a collision-limit estimate on PBE0-D3(BJ) gives the gas-phase reaction Ru(Me-amd)2(CO)2 → Ru(Me-amd)2(CO) + CO (Me-amd: N,N'-dimethylacetamidinato) (remark: not checked against measurements) a log10 of an upper bound on the high-pressure rate constant in s⁻¹ (200 °C) of -2.3 and a log10 of an upper bound on the high-pressure rate constant in s⁻¹ (300 °C) of 1.3.
a collision-limit estimate on ωB97M-V//PBE0-D3(BJ) gives the gas-phase reaction ZrCl3(OPh) → ZrCl3 + OPh (remark: not checked against measurements) a log10 of an upper bound on the high-pressure rate constant in s⁻¹ (200 °C) of -26.1, a log10 of an upper bound on the high-pressure rate constant in s⁻¹ (300 °C) of -18.2 and a log10 of an upper bound on the high-pressure rate constant in s⁻¹ (400 °C) of -12.7.
a collision-limit estimate on ωB97M-V//PBE0-D3(BJ) gives the gas-phase reaction Al(SiCl3)Cl2 → AlCl2 + SiCl3 (remark: not checked against measurements) a log10 of an upper bound on the high-pressure rate constant in s⁻¹ (200 °C) of -13.7, a log10 of an upper bound on the high-pressure rate constant in s⁻¹ (300 °C) of -8.0 and a log10 of an upper bound on the high-pressure rate constant in s⁻¹ (400 °C) of -4.0.
a collision-limit estimate on CCSD(T)//PBE0-D3(BJ) gives the gas-phase reaction Hf(NMe2)3(Me-amd) → Hf(NMe2)3 + Me-amd (Me-amd: N,N'-dimethylacetamidinato) (remark: not checked against measurements; the program warned about an electronic state) a log10 of an upper bound on the high-pressure rate constant in s⁻¹ (200 °C) of -32.8, a log10 of an upper bound on the high-pressure rate constant in s⁻¹ (300 °C) of -23.6 and a log10 of an upper bound on the high-pressure rate constant in s⁻¹ (400 °C) of -17.1.
a collision-limit estimate on PBE0-D3(BJ) gives the gas-phase reaction AlMeF2 → AlF2 + Me (remark: not checked against measurements) a log10 of an upper bound on the high-pressure rate constant in s⁻¹ (200 °C) of -20.3, a log10 of an upper bound on the high-pressure rate constant in s⁻¹ (300 °C) of -13.7 and a log10 of an upper bound on the high-pressure rate constant in s⁻¹ (400 °C) of -9.0.
a collision-limit estimate on CCSD(T)//PBE0-D3(BJ) gives the gas-phase reaction B(SiCl3)Cl2 → BCl2 + SiCl3 (remark: not checked against measurements) a log10 of an upper bound on the high-pressure rate constant in s⁻¹ (200 °C) of -21.1, a log10 of an upper bound on the high-pressure rate constant in s⁻¹ (300 °C) of -14.0 and a log10 of an upper bound on the high-pressure rate constant in s⁻¹ (400 °C) of -9.1.
a collision-limit estimate on ωB97M-V//PBE0-D3(BJ) predicts that the gas-phase reaction Hf(SiH3)(OMe)3 → Hf(OMe)3 + SiH3 (remark: not checked against measurements) has a log10 of an upper bound on the high-pressure rate constant in s⁻¹ (200 °C) of -12.5, a log10 of an upper bound on the high-pressure rate constant in s⁻¹ (300 °C) of -7.1 and a log10 of an upper bound on the high-pressure rate constant in s⁻¹ (400 °C) of -3.2.
a collision-limit estimate on r²SCAN-D4//PBE0-D3(BJ) predicts that the gas-phase reaction TiPhCl3 → TiCl3 + Ph (remark: not checked against measurements) has a log10 of an upper bound on the high-pressure rate constant in s⁻¹ (400 °C) of -1.2.
a collision-limit estimate on CCSD(T)//PBE0-D3(BJ) predicts that the gas-phase reaction IrCl4 → IrCl3 + Cl (remark: not checked against measurements; a ground state's spin is unsure; a large T1 diagnostic; the program warned about an electronic state) has a log10 of an upper bound on the high-pressure rate constant in s⁻¹ (200 °C) of -6.3, a log10 of an upper bound on the high-pressure rate constant in s⁻¹ (300 °C) of -2.3 and a log10 of an upper bound on the high-pressure rate constant in s⁻¹ (400 °C) of 0.6.
a collision-limit estimate on ωB97M(2)//PBE0-D3(BJ) predicts that the gas-phase reaction Ti(tBu)(OMe)3 → Ti(OMe)3 + tBu (remark: not checked against measurements) has a log10 of an upper bound on the high-pressure rate constant in s⁻¹ (200 °C) of -2.4, a log10 of an upper bound on the high-pressure rate constant in s⁻¹ (300 °C) of 1.7 and a log10 of an upper bound on the high-pressure rate constant in s⁻¹ (400 °C) of 4.5.
a collision-limit estimate on CCSD(T)//PBE0-D3(BJ) gives the gas-phase reaction MgCp(CF3) → MgCp + CF3 (remark: not checked against measurements) a log10 of an upper bound on the high-pressure rate constant in s⁻¹ (200 °C) of -13.8, a log10 of an upper bound on the high-pressure rate constant in s⁻¹ (300 °C) of -8.2 and a log10 of an upper bound on the high-pressure rate constant in s⁻¹ (400 °C) of -4.2.
a collision-limit estimate on r²SCAN-D4//PBE0-D3(BJ) predicts that the gas-phase reaction Hf(OMe)3(OtBu) → Hf(OMe)3 + OtBu (remark: not checked against measurements) has a log10 of an upper bound on the high-pressure rate constant in s⁻¹ (200 °C) of -31.8, a log10 of an upper bound on the high-pressure rate constant in s⁻¹ (300 °C) of -22.7 and a log10 of an upper bound on the high-pressure rate constant in s⁻¹ (400 °C) of -16.2.
a collision-limit estimate on CCSD(T)//PBE0-D3(BJ) predicts that the gas-phase reaction TiCl3(OAc) → TiCl3 + OAc (remark: not checked against measurements; the program warned about an electronic state) has a log10 of an upper bound on the high-pressure rate constant in s⁻¹ (200 °C) of -25.6, a log10 of an upper bound on the high-pressure rate constant in s⁻¹ (300 °C) of -17.8 and a log10 of an upper bound on the high-pressure rate constant in s⁻¹ (400 °C) of -12.3.
a collision-limit estimate on PBE0-D3(BJ) gives the gas-phase reaction AlMeCl2(thf) → AlMeCl2 + THF (thf: tetrahydrofuran) (remark: not checked against measurements) a log10 of an upper bound on the high-pressure rate constant in s⁻¹ (200 °C) of 5.2, a log10 of an upper bound on the high-pressure rate constant in s⁻¹ (300 °C) of 7.6 and a log10 of an upper bound on the high-pressure rate constant in s⁻¹ (400 °C) of 9.3.
a collision-limit estimate on ωB97M-V//PBE0-D3(BJ) gives the gas-phase reaction AlCl3(py) → AlCl3 + pyridine (py: pyridine) (remark: not checked against measurements) a log10 of an upper bound on the high-pressure rate constant in s⁻¹ (200 °C) of -0.4 and a log10 of an upper bound on the high-pressure rate constant in s⁻¹ (300 °C) of 2.9.
a collision-limit estimate on ωB97M-V//PBE0-D3(BJ) gives the gas-phase reaction [AlMeCl2]2 → 2 AlMeCl2 (remark: not checked against measurements) a log10 of an upper bound on the high-pressure rate constant in s⁻¹ (200 °C) of 5.5, a log10 of an upper bound on the high-pressure rate constant in s⁻¹ (300 °C) of 7.9 and a log10 of an upper bound on the high-pressure rate constant in s⁻¹ (400 °C) of 9.6.